Computed values

Calculations on cubic Mn₃NF₃ (No. 221) with r²SCAN+U yield a shear modulus of 52 GPa and an elastic modulus of 136 GPa.
Calculations on stalderite (TlCuZn₂As₂S₆) (temperature: 300) with r2SCAN yield a κ_L along the highest-κ direction at room temperature (r2SCAN, BTE) of 0.58 W/m·K, a r2SCAN-BTE orientationally averaged lattice thermal conductivity at room temperature in the isotopically pure limit of 0.52 W/m·K, a τ_4ph⁻¹/τ_tot⁻¹ for heat-carrying modes (r2SCAN-BTE, T = 300 K) of 20.2 %, a κ-weighted median phonon MFP (r2SCAN, BTE, 300 K) of 2.9 nm, an a-axis lattice thermal conductivity at room temperature (r2SCAN, phonon BTE) of 0.48 W/m·K and a b-axis κ_l at room temperature obtained by solving the BTE with the r²SCAN functional of 0.48 W/m·K.